1. Sc4Ru7Ge6 (Im-3m), r2SCAN structure: HSE06 ballistic conductance per area (across the (001) plane) 0.261 ×10¹⁵ S/m², ballistic conductance per area (across the (110) plane) 0.272 ×10¹⁵ S/m², ballistic conductance per area (across the (111) plane) 0.271 ×10¹⁵ S/m²
2. ZrTe (P-6m2), r2SCAN structure: LAK (remark: its Fermi surface is small, so slight doping could change this greatly) ballistic conductance per area (across the (0001) plane) 0.0500 ×10¹⁵ S/m², ballistic conductance per area (across the (10-10) plane) 0.0416 ×10¹⁵ S/m², ballistic conductance per area (across the (11-20) plane) 0.0419 ×10¹⁵ S/m², ballistic conductance per area (across the (10-11) plane) 0.0502 ×10¹⁵ S/m²
3. beta-SrSi2 (I41/amd), r2SCAN structure: PBEsol ballistic conductance per area (across the (001) plane) 0.236 ×10¹⁵ S/m², ballistic conductance per area (across the (100) plane) 0.315 ×10¹⁵ S/m², ballistic conductance per area (across the (110) plane) 0.345 ×10¹⁵ S/m², ballistic conductance per area (across the (101) plane) 0.310 ×10¹⁵ S/m², ballistic conductance per area (across the (111) plane) 0.343 ×10¹⁵ S/m²
4. rhombohedral Ta<sub>6</sub>Zn<sub>7</sub> (R-3m), r2SCAN-relaxed structure: r2SCAN ballistic conductance per area (across the (0001) plane) 0.292 ×10¹⁵ S/m², ballistic conductance per area (across the (10-10) plane) 0.216 ×10¹⁵ S/m², ballistic conductance per area (across the (11-20) plane) 0.215 ×10¹⁵ S/m², ballistic conductance per area (across the (10-11) plane) 0.221 ×10¹⁵ S/m²
5. C15 LuRh<sub>2</sub>, r2SCAN-relaxed structure: HSE06 ballistic conductance per area (across the (001) plane) 0.498 ×10¹⁵ S/m², ballistic conductance per area (across the (110) plane) 0.501 ×10¹⁵ S/m², ballistic conductance per area (across the (111) plane) 0.484 ×10¹⁵ S/m²
6. hexagonal Hf<sub>6</sub>PtAl<sub>2</sub> (P-62m), r2SCAN-relaxed structure: r2SCAN ballistic conductance per area (across the (0001) plane) 0.884 ×10¹⁵ S/m², ballistic conductance per area (across the (10-10) plane) 0.233 ×10¹⁵ S/m², ballistic conductance per area (across the (11-20) plane) 0.233 ×10¹⁵ S/m², ballistic conductance per area (across the (10-11) plane) 0.807 ×10¹⁵ S/m²
7. cubic Cd<sub>3</sub>In (Pm-3m): HSE06 (remark: not checked against measurements; the lattice has imaginary phonons at 295 K in one or more functionals) ballistic conductance per area (across the (001) plane) 0.896 ×10¹⁵ S/m², ballistic conductance per area (across the (110) plane) 0.891 ×10¹⁵ S/m², ballistic conductance per area (across the (111) plane) 0.876 ×10¹⁵ S/m², ballistic conductance per area (mean over all planes) 0.887 ×10¹⁵ S/m²
8. cubic LaRhSi (P2<sub>1</sub>3), r2SCAN-relaxed structure: r2SCAN ballistic conductance per area (across the (001) plane) 0.197 ×10¹⁵ S/m², ballistic conductance per area (across the (110) plane) 0.198 ×10¹⁵ S/m², ballistic conductance per area (across the (111) plane) 0.202 ×10¹⁵ S/m²
9. orthorhombic LuNiGa (Pnma), relaxed using the r2SCAN functional, b the shortest axis and c the longest: LAK ballistic conductance per area (across the (111) plane) 0.557 ×10¹⁵ S/m²
10. tetragonal Y<sub>2</sub>MgGe<sub>2</sub> (P4/mbm), r2SCAN-relaxed structure: r2SCAN ballistic conductance per area (across the (001) plane) 0.262 ×10¹⁵ S/m², ballistic conductance per area (across the (100) plane) 0.175 ×10¹⁵ S/m², ballistic conductance per area (across the (110) plane) 0.166 ×10¹⁵ S/m², ballistic conductance per area (across the (101) plane) 0.252 ×10¹⁵ S/m², ballistic conductance per area (across the (111) plane) 0.242 ×10¹⁵ S/m²
11. orthorhombic LuNiGe<sub>3</sub> (Cmmm), r2SCAN-optimized geometry with lattice parameters c < a < b: LAK ballistic conductance per area (across the (001) plane) 0.428 ×10¹⁵ S/m², ballistic conductance per area (across the (100) plane) 0.449 ×10¹⁵ S/m², ballistic conductance per area (across the (010) plane) 0.196 ×10¹⁵ S/m², ballistic conductance per area (across the (110) plane) 0.442 ×10¹⁵ S/m², ballistic conductance per area (across the (101) plane) 0.407 ×10¹⁵ S/m², ballistic conductance per area (across the (011) plane) 0.422 ×10¹⁵ S/m²
12. orthorhombic ScNiP (Pnma), relaxed using the r2SCAN functional, b the shortest axis and c the longest: r2SCAN (remark: its Fermi surface is small, so slight doping could change this greatly) ballistic conductance per area (across the (001) plane) 0.0226 ×10¹⁵ S/m², ballistic conductance per area (across the (100) plane) 0.0187 ×10¹⁵ S/m², ballistic conductance per area (across the (010) plane) 0.0369 ×10¹⁵ S/m², ballistic conductance per area (across the (110) plane) 0.0336 ×10¹⁵ S/m², ballistic conductance per area (across the (101) plane) 0.0218 ×10¹⁵ S/m², ballistic conductance per area (across the (011) plane) 0.0344 ×10¹⁵ S/m²
13. cubic Zr<sub>3</sub>Au<sub>2</sub>Al (Fd-3m), r2SCAN-relaxed structure: HSE06 ballistic conductance per area (across the (001) plane) 0.232 ×10¹⁵ S/m², ballistic conductance per area (across the (110) plane) 0.228 ×10¹⁵ S/m², ballistic conductance per area (across the (111) plane) 0.228 ×10¹⁵ S/m²
14. θ-Ni2Si (P63/mmc), r2SCAN structure: LAK (remark: the lattice has imaginary phonons at 295 K in one or more functionals) ballistic conductance per area (across the (0001) plane) 0.860 ×10¹⁵ S/m², ballistic conductance per area (across the (10-10) plane) 0.954 ×10¹⁵ S/m², ballistic conductance per area (across the (11-20) plane) 0.936 ×10¹⁵ S/m², ballistic conductance per area (across the (10-11) plane) 0.919 ×10¹⁵ S/m²
15. orthorhombic Al<sub>2</sub>NiSc (Cmcm): HSE06 (remark: not checked against measurements) ballistic conductance per area (across the (111) plane) 0.521 ×10¹⁵ S/m², ballistic conductance per area (mean over all planes) 0.472 ×10¹⁵ S/m²
16. hexagonal PdBi (P6<sub>3</sub>/mmc), r2SCAN-relaxed structure: r²SCAN+SOC ballistic conductance per area (across the (0001) plane) 0.579 ×10¹⁵ S/m², ballistic conductance per area (across the (10-10) plane) 0.623 ×10¹⁵ S/m², ballistic conductance per area (across the (11-20) plane) 0.645 ×10¹⁵ S/m², ballistic conductance per area (across the (10-11) plane) 0.606 ×10¹⁵ S/m²